Hf$_2$PbC [P6$_3$/mmc] / r2SCAN / ρ: 13.34 g/cm³ / signed distance to the hull of all other phases (positive above): -41 meV atom⁻¹ / atomization energy per atom: 6.56 eV atom⁻¹ / Fermi-level density of states: 0.36 per eV per atom